ZnInGaO4 in R3m, interstitial H, ordered model, charge +1, no free-carrier scattering, 1e20 defects/cm³ by HSE06 (partly with r2SCAN force constants) + T-matrix and Boltzmann transport (remark: the same calculation in r2SCAN missed its lab check on dopants that give free carriers; the defect's scattering is probably a little low; the real, disordered material conducts heat much less well; rough, as an atom is too loosely held to be harmonic) => avg. phonon-defect relaxation rate 1/τ_def (f = 0.5 THz) 0.074 ns⁻¹, avg. phonon-defect relaxation rate 1/τ_def (f = 1 THz) 1.2 ns⁻¹, avg. phonon-defect relaxation rate 1/τ_def (f = 1.5 THz) 8.9 ns⁻¹, avg. phonon-defect relaxation rate 1/τ_def (f = 2 THz) 43 ns⁻¹, avg. phonon-defect relaxation rate 1/τ_def (f = 3 THz) 71 ns⁻¹, avg. phonon-defect relaxation rate 1/τ_def (f = 4 THz) 64 ns⁻¹